Calculated properties

r2SCAN on r2SCAN+rVV10 geometries run on bare Cu(100), surface Cu atom (bonded to H and 8 Cu, and to Si of the adsorbate; 0.1 Å above the adsorbate-free surface's top heavy atom) beside reacted SiHCl3 (split into Cl2HSi (on Cu) and Cl (on Cu)), coverage 0.99 per nm² (remark: other products may be lower) finished: atoms-in-molecules (AIM) charge on Cu in the ground state = 0.06 e, Bader charge of Cu with the core hole (hole charge included) = 0.55 e